## Zr2S (P-3m1, #164)
DFT (r2SCAN) results
electronic density of states near the Fermi level (within about 0.2 eV): 0.357 states/eV per atom
Fermi velocity averaged over the Fermi surface: 3.982 10⁵ m/s